{"formula": "monoclinic KCu₃Te₂", "sg": "C2/m", "xc": "r²SCAN shifted to the HSE06 gap", "calculated absorption onset energy minus bandgap [eV]": 0.11, "photon energy at which the direct absorption coefficient reaches 10 μm⁻¹ [eV]": 2.64, "α_direct at λ = 589 nm [per μm]": 4.8, "ideal solar cell efficiency for a 0.5 μm thick absorber with direct absorption only [%]": 29.1}
{"formula": "tetragonal Cd₄MnSeS₄", "sg": "I4̄", "xc": "r²SCAN+rVV10 shifted to the HSE06 gap", "calculated absorption onset energy minus bandgap [eV]": 0.03, "photon energy at which the direct absorption coefficient reaches 10 μm⁻¹ [eV]": 3.47, "α_direct at λ = 589 nm [per μm]": 0.00, "ideal solar cell efficiency for a 0.5 μm thick absorber with direct absorption only [%]": 17.2}
{"formula": "Ca5MgTe6", "sg": "C2/m", "xc": "r²SCAN shifted to the HSE06 gap + SOC", "calculated absorption onset energy minus bandgap [eV]": 0.72, "photon energy at which the direct absorption coefficient reaches 10 μm⁻¹ [eV]": 3.38, "α_direct at λ = 589 nm [per μm]": 0.00, "ideal solar cell efficiency for a 0.5 μm thick absorber with direct absorption only [%]": 4.7}
{"formula": "Rb2NiPu3O12", "sg": "R-3m", "xc": "r²SCAN shifted to the HSE06 gap", "calculated absorption onset energy minus bandgap [eV]": 0.02, "photon energy at which the direct absorption coefficient reaches 10 μm⁻¹ [eV]": 2.61, "α_direct at λ = 589 nm [per μm]": 0.00, "ideal solar cell efficiency for a 0.5 μm thick absorber with direct absorption only [%]": 18.3}
{"formula": "rhombohedral Rb₂Pa(IO₃)₆", "sg": "R3̄", "xc": "r²SCAN shifted to the HSE06 gap", "calculated absorption onset energy minus bandgap [eV]": 3.14, "photon energy at which the direct absorption coefficient reaches 10 μm⁻¹ [eV]": 5.66, "α_direct at λ = 589 nm [per μm]": 0.45, "ideal solar cell efficiency for a 0.5 μm thick absorber with direct absorption only [%]": 5.1}
{"formula": "monoclinic K₂NbBr₂Cl₄", "sg": "C2/m", "xc": "r²SCAN+rVV10 shifted to the HSE06 gap", "calculated absorption onset energy minus bandgap [eV]": 0.37, "photon energy at which the direct absorption coefficient reaches 10 μm⁻¹ [eV]": 1.77, "α_direct at λ = 589 nm [per μm]": 0.20, "ideal solar cell efficiency for a 0.5 μm thick absorber with direct absorption only [%]": 10.2}
{"formula": "monoclinic Cs₂VTe₂Se", "sg": "C2/m", "xc": "r²SCAN+rVV10 shifted to the HSE06 gap", "calculated absorption onset energy minus bandgap [eV]": 0.13, "photon energy at which the direct absorption coefficient reaches 10 μm⁻¹ [eV]": 2.33, "α_direct at λ = 589 nm [per μm]": 0.12, "ideal solar cell efficiency for a 0.5 μm thick absorber with direct absorption only [%]": 18.7}
{"formula": "trigonal Sr₆N₃BrF₂", "sg": "P3̄m1", "xc": "r²SCAN shifted to the HSE06 gap", "calculated absorption onset energy minus bandgap [eV]": 0.16, "photon energy at which the direct absorption coefficient reaches 10 μm⁻¹ [eV]": 3.21, "α_direct at λ = 589 nm [per μm]": 0.00, "ideal solar cell efficiency for a 0.5 μm thick absorber with direct absorption only [%]": 7.1}